{"formula": "rhombohedral MgCdSeTe", "sg": "R3m, #160", "xc": "PET-MAD-S 1.6 (machine-learned potential)", "bulk modulus B [GPa]": 42}
{"formula": "trigonal Mg₂CoBr₆", "sg": "P3̄1m, #162", "xc": "r2SCAN+rVV10", "volume per atom [A^3/atom]": 26}
{"formula": "trigonal MgCd₂S₂Te", "sg": "P3m1, #156", "case": "(112̄0) facet, d_slab = 4.2 Å", "xc": "HSE", "calculated smallest direct gap [eV]": 3.367}
{"formula": "tetragonal Cs₂ZnSnTe₄", "sg": "I4̄2m, #121", "xc": "OFR2", "electron band mass [m0]": 0.46}
{"formula": "tetragonal ScZrRuAg", "sg": "P4mm, #99", "case": "neutral point defect v_Ru, pure-element reservoirs, 32-atom supercell", "xc": "r²SCAN", "E_form [eV]": 2.1}
{"formula": "cubic LaAg₄Sn", "sg": "F4̄3m, #216", "xc": "r²SCAN", "DOS within ~0.4 eV of EF [states/eV per atom]": 0.511}
{"formula": "monoclinic Mo₅Se₈Te₂", "sg": "Cm, #8", "xc": "LDA", "remark": "doubtful", "electron band mass [m0]": 0.62}
{"formula": "CaRhP", "sg": "I41md", "case": "(110) surface, 10.2 Å film", "xc": "r²SCAN", "mean nearest-neighbor separation [Å]": 2.485, "distance between the top and bottom atomic planes of the slab [Å]": 8.698, "shortest interatomic distance d_min [Å]": 2.195}
{"formula": "Ta2Rh3", "sg": "Fdd2", "xc": "GGA-PBEsol", "E_f [eV atom⁻¹]": -0.5}
{"formula": "tugtupite (Na₄BeAlSi₄O₁₂Cl)", "case": "point defect Ca_Na, substituted fraction x = 1/8", "xc": "HSE", "calculated widest band gap in the vicinity of the Fermi level [eV]": 6.092, "calculated E_gap (HOMO-LUMO) [eV]": 0.000}
{"formula": "monoclinic Sr₂AgAl", "sg": "P2₁/m, #11", "case": "(010) facet, d_slab = 9.3 Å", "xc": "r²SCAN", "mean nearest-neighbor separation [Å]": 2.953, "distance between the top and bottom atomic planes of the slab [Å]": 7.130, "shortest interatomic distance d_min [Å]": 2.543}
{"formula": "tetragonal Cd₅STe₄", "sg": "I4̄m2, #119", "case": "(100) facet, d_slab = 4.5 Å", "xc": "GGA-PBEsol", "VBM depth below vacuum [eV]": 5.3}